Ni2Al3 (space group P-3m1, no. 164), Li impurity, rich limits set by the pure elements or spontaneous vacancies, ignoring other compounds; RPBE on r²SCAN geometries (remark: the same calculation in r2SCAN missed its lab check; this route is in doubt); equilibrium Ea for Ni-vacancy-assisted diffusion from the ground-state site, Ni-rich 5.44 eV; Ni-rich equilibrium activation enthalpy of diffusion via V_Al, with its most stable site as the zero of energy 2.47 eV; Al-rich equilibrium activation enthalpy of diffusion via V_Ni, with its most stable site as the zero of energy 2.68 eV; equilibrium Ea for Al-vacancy-assisted diffusion from the ground-state site, Al-rich 4.68 eV
Ni2Si (space group Pnma, no. 62), Sb impurity, rich limits set by the pure elements or spontaneous vacancies, ignoring other compounds; PBEsol on r²SCAN geometries (remark: the same calculation in r2SCAN missed its lab check; this route is in doubt); equilibrium Ea for Ni-vacancy-assisted diffusion from the ground-state site, Ni-rich 6.01 eV; Si-rich equilibrium activation enthalpy of diffusion via V_Ni, with its most stable site as the zero of energy 2.27 eV
NiSi2 (space group Fm-3m), dissolved Sc, rich limits set by the pure elements or spontaneous vacancies, ignoring other compounds; r²SCAN (remark: this method missed its lab check; this route is in doubt); equilibrium Ea for Ni-vacancy-assisted diffusion from the ground-state site, Ni-rich 7.07 eV; Si-rich equilibrium activation enthalpy of diffusion via V_Ni, with its most stable site as the zero of energy 6.23 eV
NiAl (space group Pm-3m, no. 221), Ca impurity, rich limits set by the pure elements or spontaneous vacancies, ignoring other compounds; r²SCAN (remark: this method missed its lab check; may not be converged with the cell's size; this route is in doubt); equilibrium Ea for Ni-vacancy-assisted diffusion from the ground-state site, Ni-rich 6.31 eV; Al-rich equilibrium activation enthalpy of diffusion via V_Ni, with its most stable site as the zero of energy 3.14 eV
Ni3Si (space group Pm-3m, no. 221), Na impurity, rich limits set by the pure elements or spontaneous vacancies, ignoring other compounds; RPBE on r²SCAN geometries (remark: the same calculation in r2SCAN missed its lab check; this route is in doubt); equilibrium Ea for Ni-vacancy-assisted diffusion from the ground-state site, Ni-rich 2.88 eV; Si-rich equilibrium activation enthalpy of diffusion via V_Ni, with its most stable site as the zero of energy 1.53 eV
NiSi (space group Pnma, no. 62), Sc impurity, rich limits set by the pure elements or spontaneous vacancies, ignoring other compounds; RPBE on r²SCAN geometries (remark: the same calculation in r2SCAN missed its lab check; this route is in doubt); equilibrium Ea for Ni-vacancy-assisted diffusion from the ground-state site, Ni-rich 5.88 eV; Si-rich equilibrium activation enthalpy of diffusion via V_Ni, with its most stable site as the zero of energy 3.10 eV